Simulation summary

crystal	space group	theory	E_form [eV per atom]
orthorhombic MgTi2N3	Pnma, No. 62	r2SCAN meta-GGA	-1.7
orthorhombic ZrTiIr	Imma, No. 74	r2SCAN meta-GGA	-0.8